First-principles data

## AlAs (F-43m) at a substitutional Zn doping level of 6.8×10²⁰ cm⁻³ (Al-site dopant fraction x = 3.12%), r2SCAN cell size and shape kept as before doping, periodically spaced neutral dopants, local point group -43m
r²SCAN results
remark: not checked against measurements
avg. NN bond length at the Zn atom: 2.455 Å
Zn offset from the regular lattice position: 0.00 Å
average nearest-neighbor distance of the replaced atom in the undoped crystal: 2.459 Å

## ordered Hf0.5Zr0.5O2 [No. 7], (V_O–Ga_Hf) defect complex, O site, CN = 2 Hf + 1 Zr, ⟨d⟩ = 2.11 Å, M = 1 μB (q = 0) and 0 μB (q = -1)
r²SCAN results
remark: one charge is never the lowest (negative U); the host also self-traps holes; such energies were too low in their lab check
Eem^vert (h⁺ capture, initial q = -1): 0.97 eV
vertical photoionization energy for hole emission from charge state 0: 4.05 eV

## reaction Ru(EtCp)2* → Ru(EtCp)* + (EtCp)* on Al/Ru-terminated RuAl(110)
harmonic transition-state theory on r2SCAN+rVV10//rev-vdW-DF2 results
remark: the same calculation in rev-vdW-DF2 missed its lab check on barriers; the saddle is mainly another motion than the bond's breaking; the slab's lower magnetic state isn't used
log10 of the rate constant of the forward reaction in s⁻¹ at 200 °C: -6.8
log10 of the rate constant of the forward reaction in s⁻¹ at 300 °C: -3.3
log10 of the rate constant of the forward reaction in s⁻¹ at 400 °C: -0.8
log10 of the site-normalized backward rate constant in s⁻¹ at unit coverages, 300 °C: -21.1
log10 of the reaction probability per gas-surface collision at 300 °C: -8.0

## monoclinic ZrO2 [No. 14], Au_Zr, charge -2, spin 1/2, about C1 symmetry, nucleus: O with 2 Zr at 2.00 to 2.09 Å and 1 Au at 2.08 Å, 2.08 Å from the atom with the most spin
r2SCAN on HSE06 geometries results
electric quadrupole interaction constant eQV_zz/h of O-17: -3.70 MHz
N↑ − N↓ in the atom's Voronoi cell: 0.114 electrons

## adsorbed Hf monomer at a type-B step (triangular microfacet) on Rh(111)
PBEsol results
distance to the closest Rh atom at the foot of the step: 2.51 Å
QTAIM charge at the foot of the step: 1.39 e
absolute value of the Hirshfeld magnetic moment at the step's foot: 0.00 Bohr magnetons

## Cl/Ge(001)-(2×1), reaction Ge2H6(g) + Cl* → GeH3* + GeH3Cl(g) (exchange with a surface group; the two bonds swap partners) at a surface Ge atom, cell cross-section 2.56 nm² parallel to the surface
rev-vdW-DF2//r2SCAN+rVV10 results
remark: not checked against measurements; a higher saddle may lie on the way; the saddle covers only a later part of the step; the saddle covers only part of the step
Eb,rev referenced to the adsorbed products: 2.00 eV

## hydroxylated (-111) surface of monoclinic HfO2 with 2.3 terminal OH/nm² and 2.3 bridging OH/nm², band of the twist of CH2 bonded to two C (mixed with the twist of CH2 bonded to C and Si; one mode per cell) at the reacting site after the step O-H* + Si(nPr)Cl3 → O-Si(nPr)Cl2* + HCl, cell covering 1.3 square nanometres
r2SCAN+rVV10 results
remark: the product may have lower forms
relative weight of the specified vibration in the band: 63 %

## diffusion of the interstitial O in bulk IrAl
r²SCAN results
remark: this method missed its lab check
Em: 0.26 eV

## C [No. 227], (Mg_C–Ge_C) defect complex, ground-state structure at each charge state q
HSE06 results
(0/−) thermodynamic transition level above the valence band edge: 4.57 eV
d(ET − EV)/dp, 0/-1 level: 11 meV/GPa
pressure coefficient of the energy separation from the (0/-1) level up to the CBM: -5 meV/GPa

## Sc,Cl-codoped polar orthorhombic ZrO2 (Pca2₁) with Sc on 6.25% of cation sites and Cl on 3.12% of anion sites, fully relaxed, one Zr30Sc2O62Cl2 SQS, uniform switching through the tetragonal P4_2/nmc structure
r2SCAN+rVV10 results
remark: not checked against measurements
polarization switching barrier: 64.2 meV per formula unit
ΔE(reversed − initial), same dopant site occupancy: 19.8 meV per formula unit
half the switched polarization along c: 51.3 μC/cm2

## SiHF2CH3 + HF → SiHF3 + CH4 (gas-phase protonolysis)
transition-state theory with Eckart tunneling on ωB97M-V//ωB97X-D3(BJ) results
remark: this method missed its lab check on rates
log10(k∞/cm³ molecule⁻¹ s⁻¹) at 100 °C: -31.7
log10(k∞/cm³ molecule⁻¹ s⁻¹) at 200 °C: -27.9
log10(k∞/cm³ molecule⁻¹ s⁻¹) at 300 °C: -25.3
log10(k∞/cm³ molecule⁻¹ s⁻¹) at 400 °C: -23.5

## hydroxylated hexagonal La2O3(0001), with 10.0 OH per nm², reaction O-H* + O-AlMe2* → (O)2AlMe* + CH4 (later ligand exchange; following O-H* + AlMe3 → O-AlMe2* + CH4; the grafted Al is bonded to one O and one OH of the surface), 1.20 nm² cell
rev-vdW-DF2//r2SCAN+rVV10 results
remark: not checked against measurements
best-site reaction energy, products separated: -0.55 eV

## amorphous In-Ga-Zn oxide (In:Ga:Zn = 1:3:6), O atom (bonded to 2 Ga and 1 Zn at 1.79 to 1.95 Å), defect-free, quenched sample 8
LAK on r2SCAN geometries results
remark: such values missed their lab check; a learned potential made the glass
oxygen-17 quadrupolar coupling C_Q: 3.60 MHz

## amorphous In-Ga-Zn oxide (In:Ga:Zn = 2:1:3), O atom (of a hydroxyl; neighbours Ga at 1.91 Å (which has 4 O), Zn at 2.23 Å (5 O), In at 2.30 Å (6 O); H at 1.012 Å; 1.01 Å from the defect) at interstitial H (charge +1; as a hydroxyl; nearest metals Ga at 2.2 Å, Zn at 2.4 Å, Zn at 2.6 Å, Ga at 2.9 Å and In at 2.9 Å), 1 eV broadening, energy scale calibrated to ZnO's measured peak
r2SCAN with a full core hole results
remark: such values missed their lab check; a learned potential made the glass
E_onset (O K-edge, σ = 0.25 Mb): 533.56 eV
O K-edge XAS centroid (528–548 eV): 539.51 eV
O K-edge XAS peak position (1st of 3 peaks): 536.6 eV
E_peak (O K-edge XAS, 2nd of 3 peaks): 539.2 eV
O K-edge XAS peak energy E_peak (3rd of 3): 545.6 eV

## adsorbed cyclo-C(O)CCHCHCHCH on the (100) surface of iridium
rev-vdW-DF2 results
d_min(O–Ir), adsorbate O to surface Ir: 2.05 Å
d_min(C–Ir), adsorbate C to surface Ir: 2.02 Å
adsorbate O–C bond length: 1.31 Å
maximum C–C bond distance in the adsorbate: 1.50 Å

## C-type Y2O3, (Zr_Y–Zr_Y) defect complex, charge -1, spin 1/2, on the Y site with 6 O at a mean 2.28 Å and the Y site with 6 O at a mean 2.28 Å, about C1 symmetry, nucleus: O with 1 Zr at 2.17 Å and 3 Y at 2.26 to 2.31 Å, 2.17 Å from the atom with the most spin
r2SCAN on HSE06 geometries results
remark: in a test radical the isotropic part was over 25% off the all-electron value
¹⁷O hyperfine coupling (Axx + Ayy + Azz)/3: -9.83 MHz
axial component of the ¹⁷O hyperfine tensor, (A∥ − A_iso)/2: -3.79 MHz

## F in the W Σ17 (530)[001] symmetric tilt GB (bcc), area per solute atom of 0.88 nm²
RPBE results
remark: only its sign in r2SCAN was checked against measurements; a lower, rearranged form isn't counted
Rice-Wang change in work of separation per solute atom, solute left in its as-cleaved position (negative if embrittling): -3.14 eV

## the reaction SiH3CH3* → SiH2CH3* + H* on Si-terminated C54-TiSi2(111) precovered with 3.9 (Cp) per nm², 1.82 nm² cell
harmonic transition-state theory on RPBE//rev-vdW-DF2 results
remark: the layer has a lower arrangement that the search missed
log10 of the reactive uptake coefficient at 300 °C, excluding site blocking by the layer: -21.9

## amorphous oxide of Ga and Zn in the atomic ratio 1:2, O atom (neighbours Ga at 1.87 Å (which has 3 O), Zn at 1.92 Å (4 O), Zn at 2.02 Å (4 O), Zn at 2.17 Å (5 O); 3.15 Å from the defect) at an O vacancy holding one H (charge 0; as H on metal; the missing O was bonded to 2 Ga and 1 Zn; nearest metals Ga at 1.7 Å, Ga at 2.0 Å, Zn at 2.1 Å, Zn at 2.5 Å and Zn at 3.4 Å)
HSE06 on r2SCAN geometries results
remark: a learned potential made the glass; this form is never the stable one in HSE06
atomic s spin population ρs in the PAW sphere: 0.005 electrons
np↑ − np↓ within the atomic PAW sphere: 0.042 electrons

## amorphous In-Ga-Zn oxide (In:Ga:Zn = 1:2:1), Ga atom (bonded to 5 O at 1.87 to 2.05 Å), defect-free, quenched sample 7
r2SCAN with semicore states results
remark: such values missed their lab check; a learned potential made the glass
C_Q(⁷¹Ga): 9.7 MHz

## single Na atom adsorbed on monolayer MoTe2
HSE06//r2SCAN+rVV10 results
remark: the same calculation in r2SCAN+rVV10 missed its lab check on barriers
Ea for hopping along the fast-diffusion direction: 0.050 eV

## S-covered Au(100) at a coverage of 11.9 S atoms/nm², starting from the clean surface, simulation cell with a 1.34 nm² cross-section parallel to the surface
r2SCAN+rVV10 results
remark: a rebuilt layer, which a real surface needn't reach
mean net atomic charge (Bader) before modification, surface Au that gains 1 added S neighbors: 0.04 e
post-modification mean Bader charge of surface Au bound to 1 added S: 0.09 e
mean Au–Au back-bond length before modification, for back bonds that stay intact, surface Au bonded to 1 of the added S: 2.900 Å
mean interatomic distance along intact Au–Au back bonds in the modified surface, for surface Au binding 1 added S: 2.877 Å

## IrAl(110)/O-terminated α-quartz SiO2(0001) coincidence interface with S substituted on Al sites, one solute atom per 1.27 nm², with SiO2 strained 1.4% and -0.6% to fit a 10:6 surface-cell match at 0° rotation
r²SCAN results
remark: this method missed its lab check; an idealized interface, with no sites tried inside the SiO2; the partner has distorted; the host has moments that may be an artifact; the conductor would break within itself first; the fracture surfaces are metastable; the bare oxygen-rich face may have a lower form
free-surface minus interface segregation energy per solute atom (Rice-Wang, negative = embrittling), with the solute on the IrAl fracture surface: -3.05 eV
solute effect on work of separation, ΔW_sep per unit area, solute on the IrAl cleavage surface: -0.39 J m-2

## bare tetragonal SrTiO3(001), SrO-ended, ordered monolayer of the phosphonic acid C6H7O3P (R-PO(OH)2 → RPO3H* + H*, R = phenyl, H* on a surface anion), 4.95 molecules per nm², 3 per cell
rev-vdW-DF2 results
remark: this kind of calculation missed its lab check
ML thickness (top atom of uncoated substrate to top atom of film, leaving out H): 7.3 Å